First-principles data

[rev-vdW-DF2] interstitial O at the coincidence interface of tetragonal MoSi2(110) with two sheets of graphene, one solute atom per 0.71 nm², matched at 4:13 surface cells, rotated by 13.9°, graphene strained by 2.1% and 1.8% (remark: the same calculation in r2SCAN missed its lab check; an idealized interface, with no sites tried inside the graphene): Rice-Wang change in the work of separation per solute atom (negative if embrittling) (solute on the graphene fracture surface) = 3.93 eV
[DFT (LDA)] B3-type Al0.67Sc0.33N with Gd at 16.7% cation-site occupancy, fully relaxed, single Al24Sc16Gd8N48 SQS (remark: not checked against measurements): energy relative to the wurtzite phase = 145.3 meV per formula unit
[rev-vdW-DF2] adsorbed TaI3 on Al-terminated Al3Ta(110) (remark: this method missed its lab check on binding energies): harmonic free energy of adsorption at 10 Pa (200 °C) = -3.23 eV, harmonic free energy of adsorption at 10 Pa (300 °C) = -2.94 eV, harmonic free energy of adsorption at 10 Pa (400 °C) = -2.64 eV
[r2SCAN+rVV10//rev-vdW-DF2] PtI3 (space group C2/c) (remark: not checked against measurements): harmonic free energy of formation at 200 °C (from solid Pt and I2 gas at 1 bar) = -0.179 eV/atom, harmonic free energy of formation at 300 °C (from solid Pt and I2 gas at 1 bar) = -0.120 eV/atom, harmonic free energy of formation at 400 °C (from solid Pt and I2 gas at 1 bar) = -0.062 eV/atom
[r2SCAN+rVV10] a shorted capacitor of wurtzite Al0.67Sc0.33N (0001) between Al(111) electrodes, 8 cation planes thick, ordered alloy with zigzag chains of the rarer cation, fcc Al strained to fit the film, abrupt single-domain model, with 1/3 F added for each outermost cation at its top interface, polarized away from the top interface (remark: not checked against measurements; an electrode reconstructed; an electrode reconstructed in the reference capacitor; includes any change in the interface's reconstruction): energy change from the stoichiometric interface (relative to F2 at 0 K, uncorrected) = -4.15 eV per F added
[HSE06-D3(BJ)//r2SCAN+rVV10] H:Si0.5Ge0.5(100)-2×1 (two H per dimer, one on each atom), reaction Si-H* + GaMe3 → Si-GaMe2* + CH4 (ligand exchange on a hydrogen-ended surface), 1.22 nm² supercell (remark: not checked against measurements; one random arrangement of the alloy): activation barrier (from the adsorbed state) = 1.10 eV, transition-state energy (relative to the separated reactants) = 0.50 eV, reverse barrier (from the adsorbed products) = 1.77 eV, overall barrier (largest rise from any state to a later one, desorption included) = 1.10 eV
[PBE0-D3(BJ)] gas-phase reaction Fe(iPr-amd)2 → Fe(iPr-amd) + iPr-amd, iPr-amd: N,N'-diisopropylacetamidinato: shortest Fe-N distance to the leaving ligand in the reactant = 2.032 Å, longest Fe-N distance to the leaving ligand in the reactant = 2.037 Å, total Wiberg-Mayer bond order to the leaving ligand = 0.70, Bader charge on the leaving ligand in the reactant = -0.65 e, electronic dissociation energy to unrelaxed fragments = 444 kJ/mol
[RPBE on r2SCAN geometries] substitutional molybdenum on an ruthenium site in a-Ru46W28N26, mean across local environments, one per site (remark: not checked against measurements; a learned potential made the glass; only 1 site gave a value; sites were chosen for an easy hop of the host's atom): binding energy to a neighbouring Ru vacancy (positive if they attract) = 0.07 eV, activation energy of the vacancy hop relative to Ru's own (barrier difference less binding) = -0.70 eV
[B2GP-PLYP-D3(BJ)//ωB97X-D3(BJ)] dissociative (e,2e) reaction of gas-phase GaClBr2 leading to neutral GaClBr and the Br⁺ ion (remark: not checked against measurements): thermochemical threshold energy at 0 K = 15.19 eV
[HSE06-D3(BJ)//r2SCAN+rVV10] a-SiO2 (4.1 OH/nm²), reaction [C4H10O3P]* + Ru(chd)(CO)3 → [C4H10O3P]Ru(chd)(CO)2* + CO (Ru(chd)(CO)3 = tricarbonyl(1,3-cyclohexadiene)ruthenium) at a full inhibitor layer of butylphosphonic acid (bound by BuPO3H2 + OH* → PC4H10O3* + H2O; 3.4 per nm²), surface cell area 1.45 nm² (remark: not checked against measurements; from a constrained structure, not a true saddle; one patch of a glass that a learned potential made; the slab has a lower form): transition-state energy (relative to the separated reactants) = 1.10 eV, activation barrier (from the adsorbed state) = 1.86 eV
[DFT (LDA)] m-Hf0.5Zr0.5O2 (space group P21/c) with substitutional La at 6.25% and Ga at 6.25% of cation sites plus charge-compensating vacancies at 3.12% of O sites, fully relaxed, single Hf14Zr14La2Ga2O62 SQS: mean static permittivity (at fixed strain) = 21.2, lowest principal static permittivity (at fixed strain) = 17.6, middle principal static permittivity (at fixed strain) = 22.5, highest principal static permittivity (at fixed strain) = 23.5
[optB88-vdW//rev-vdW-DF2] the reaction BH2* → BH* + H* on Ir(211) (remark: not checked against measurements): reaction energy (each species adsorbed separately) = -0.82 eV
[HSE06 on r2SCAN geometries] amorphous InGaZnO4 (cooled at 270 K/ps), O atom (bonded to 1 In and 2 Ga at 1.87 to 2.13 Å), defect-free, quenched sample 3 (remark: such values missed their lab check; a learned potential made the glass): quadrupole coupling C_Q of ¹⁷O = 4.01 MHz
[DFT-r2SCAN] copper at the Σ11 (332)[1-10] symmetric tilt boundary of body-centered cubic Mo, most open Mo substitutional site, solute coverage 1/0.93 nm⁻² (remark: this method missed its lab check): segregation energy from a substitutional site in bulk Mo (negative if bound) = -0.26 eV
[DFT-r2SCAN] Nb (space group Im-3m), free-standing 1.52 nm diameter [100] nanowire, 33 atoms per repeat, 300 K, current along the wire (remark: not checked against measurements; magnetic here, unlike the bulk, perhaps spuriously; functionals differ widely on its moments; its moments gain little, and may vanish with more k-points; the k-mesh may miscount a channel): ballistic conductance = 24.0 G₀, ballistic conductance per cross-sectional area = 1.02 ×10¹⁵ S/m², ratio to the bulk's ballistic conductance per area = 0.536, ratio to the bulk's conductivity (at the same constant relaxation time) = 0.354, share of the ballistic conductance in the majority spin channel = 53 %
[RPBE + transition-state theory with r2SCAN vibrations] Al3Ru2 (space group I4/mmm, #139), V_Ru-V_Al divacancy (remark: the same calculation in r2SCAN missed its lab check on diffusion in compounds; a lower path may exist; uses lower magnetic states in which it wasn't relaxed): log10 of the defect's own diffusion coefficient in cm²/s at 300 °C (along c) = -20.4
[HSE06 at r2SCAN's lattice] c-Si, C interstitial complexed with a substitutional Sb impurity, charge -1, Cs symmetry, local vibrational mode: the highest of 3: harmonic wavenumber (64-site cell, one k-point) = 1057 cm-1
[RPBE] supported Mo_2 cluster on W(110) with a half-monolayer (2×1) adlayer of O in 3-fold hollows, lowest-energy isomer located, incl. any surface reaction (remark: the same calculation in r2SCAN+rVV10 missed its lab check; it reacts with the surface, and a lower structure may well be missing): binding energy per atom against isolated adatoms (positive if bound) = 1.25 eV, energy per atom relative to the bulk metal = 1.01 eV, binding energy per atom against free atoms (positive if bound) = 4.64 eV
[r2SCAN on HSE06 geometries] beta-Si3N4, P replacing Si complexed with O replacing N, charge -1, spin 1/2, on the N site with 3 Si at a mean 1.73 Å, about C1 symmetry, nucleus: Si with 4 N at 1.73 to 1.75 Å, 2.88 Å from the atom with the most spin (remark: this charge is never the stable one; the isotropic part lacks core polarization): isotropic ²⁹Si hyperfine coupling a = -32.7 MHz, axial ²⁹Si hyperfine coupling b (A∥ = a + 2b) = -2.29 MHz
[r2SCAN+rVV10] pristine GaN(10-10), etch step (*Cl)2(*N)GaCl → the surface without it + GaCl3(g) (GaCl3 leaving; once the site has reacted with 3 Cl2), cell area 0.99 nm² (remark: it's only for a move to another site; the saddle may be that of another motion; charges from the smooth valence density): Bader charge of the reacting N atom at the transition state = -1.01 e
[HSE06 at r2SCAN's lattice] zincblende GaAs, H interstitial complexed with B replacing Ga, trigonal C_3v center, charge q = 0: bond length B-H (at the defect, 64-site cell, one k-point) = 1.231 Å
[rev-vdW-DF2] atomic C adsorbed on Si-terminated tetragonal MoSi2(112) (remark: this method missed its lab check; the surface itself rearranges): formation energy (against CH4(g) and H2(g)) = 2.27 eV
[optB88-vdW//rev-vdW-DF2] reaction Ti(CH3)Cl3(g) + 4 SiH2I2(g) → TiSi2(s) + 3/2 SiCl2(g) + 1/2 SiI2(g) + CH4(g) + 7 HI(g) (remark: this method missed its lab check, putting depositions too far uphill): electronic reaction energy = 6.50 eV, reaction free energy with each gas at 1 bar (200 °C) = 3.31 eV, reaction free energy with each gas at 1 bar (300 °C) = 2.70 eV, reaction free energy with each gas at 1 bar (400 °C) = 2.10 eV
[B2GP-PLYP-D3(BJ)//ωB97X-D3(BJ)] the gas-phase dissociative electron attachment e⁻ + GeH3(OSiMe3) → GeH3 + OSiMe3⁻ (remark: not checked against measurements): thermochemical threshold energy at 0 K = 1.58 eV
[HSE06 (relaxed in HSE06)] substitutional F at the O site in a-InGaZnO with In:Ga:Zn = 3:1:2, mean across sites, E_F at CBM, reservoirs ½F2 and ½O2 (remark: a learned potential made the glass; not checked against measurements; some sites trap no further electrons): formation energy (charge +1) = -0.98 eV
[rev-vdW-DF2//r2SCAN+rVV10] a-TiO2 (4.1 OH/nm²), reaction Ru(tmm)(CO)3 → Ru(tmm)(CO)2* + CO (Ru(tmm)(CO)3 = tricarbonyl(trimethylenemethane)ruthenium) at a full inhibitor layer of pyridine (bound by pyridine + H* → C5H6N*; 1.4 per nm²), less one molecule per cell,, surface cell area 1.46 nm² (remark: not checked against measurements; one patch of a glass that a learned potential made): reaction energy (from the separated reactants to the adsorbed products) = 0.47 eV, reaction energy (from the separated reactants to the separated products) = 0.75 eV
[rev-vdW-DF2] N-transfer step from adsorbed NH2N to the Ru(10-15) surface, NH2N* → NH2* + N* (remark: this method missed its lab check): activation barrier from the adsorbed reactant = 0.25 eV
[ωB97M-V//ωB97X-D3(BJ)] gaseous FeBr(CO)4, name: bromotetracarbonyliron: Fe 3d share of the extra electron's orbital in the relaxed anion = 58 %, C 2p share of the extra electron's orbital in the relaxed anion = 18 %, O 2p share of the extra electron's orbital in the relaxed anion = 12 %, Br 4p share of the extra electron's orbital in the relaxed anion = 4 %, C 2s share of the extra electron's orbital in the relaxed anion = 4 %, root-mean-square radius of the extra electron's orbital in the relaxed anion = 1.6 Å
[DFT-r2SCAN] In-Ga-Zn oxide (amorphous, 3:1:1 metal atomic ratio), O atom (bonded to 3 In; 2.94 Å from the defect) at an O vacancy holding one H (charge +1; as H on metal; the missing O was bonded to 1 In and 3 Zn; nearest metals Zn at 2.0 Å, Zn at 2.1 Å, Zn at 2.4 Å, In at 2.5 Å and In at 3.0 Å) (remark: such values missed their lab check; a learned potential made the glass): quadrupole coupling C_Q of ¹⁷O = 4.99 MHz, field-gradient asymmetry η = 0.53
[PBE0-D3(BJ)//ωB97X-D3(BJ)] gaseous BMe2(NSi2H6), name: (disilylamino)dimethylborane (remark: not checked against measurements): adiabatic ionization energy = 8.72 eV
[transition-state theory on optB88-vdW//r2SCAN+rVV10] OH-covered Cu2O(100) (5.6 bridging OH per nm²), a model for native Cu oxide, reaction pyridine → C5H4N* + H* (by C-H scission), lateral cell area 1.43 nm², under 10 Pa of gas (remark: r2SCAN+rVV10 missed its lab check on sticking probabilities; a by-product's leaving isn't counted; the product can fall back, so it assumes a further step that takes 1 s): log10 of the net rate per site in s⁻¹, ignoring competing reactions (150 °C) = -9.6, log10 of the net rate per site in s⁻¹, ignoring competing reactions (250 °C) = -9.4, log10 of the net rate per site in s⁻¹, ignoring competing reactions (350 °C) = -9.8, log10 of the net rate per site in s⁻¹, ignoring competing reactions (450 °C) = -10.0
[HSE06 (partly with r2SCAN force constants) + T-matrix and Boltzmann transport] ZB InP, Na replacing In, defect charge -2, carrier-phonon scattering not included (remark: the same calculation in r2SCAN missed its lab check on dopants that give free carriers; the defect's scattering is probably a little low): lattice thermal conductivity at 300 K (1e17 defects/cm³) = 71.1 W/(m K), lattice thermal conductivity at 300 K (1e18 defects/cm³) = 65.9 W/(m K), lattice thermal conductivity at 300 K (1e19 defects/cm³) = 45.1 W/(m K), lattice thermal conductivity at 300 K (1e20 defects/cm³) = 21.2 W/(m K), lattice thermal conductivity at 300 K (1e21 defects/cm³) = 8.06 W/(m K)